Na2Zn3Al in R-3m by DFT (r2SCAN) → average screening contribution to the Al 2p3/2 shift -0.17 eV